DFT results

DD-PBE0 predicts that the Cl_O defect in amorphous InGaZnO$_{4}$ (E$_{F}$ at the CBM, chemical potentials referenced to ½Cl$_{2}$ and ½O$_{2}$) (remark: a learned potential made the glass; not checked against measurements) has a standard deviation of the formation energy over sites, charge state +1 of 0.61 eV.